Computed values

[DFT-PBEsol] magnesium zinc phosphide Mg2ZnP2 (space group P3m1) (remark: doubtful: two programs disagree under PBEsol): mean lattice thermal conductivity at 300 K = 2.123 W/(m K), lattice thermal conductivity along the c axis at 300 K = 1.456 W/(m K)
[DFT-r2SCAN] Sr2CaBN3 (space group P4/mmm): volume = 17 Å³/atom
[DFT-PBEsol] CaLaAsS (space group R3m): elastic constant C13 = 40.37 GPa, elastic constant C33 = 90.00 GPa, elastic constant C44 = 44.19 GPa, Poisson's ratio (Hill average) = 0.244, longitudinal speed of sound in a polycrystal = 4.897 km/s, transverse speed of sound in a polycrystal = 2.849 km/s
[DFT-PBEsol] calcium iron ruthenium germanide CaFeRuGe2 (space group I-4m2): density of states within about 0.2 eV of the Fermi level = 0.737 states/eV per atom, spin polarisation near the Fermi level = -52.13 %, shear modulus (Hill average) = 49.45 GPa, Young's modulus (Hill average) = 129.2 GPa, elastic constant C11 = 172.9 GPa, elastic constant C12 = 74.68 GPa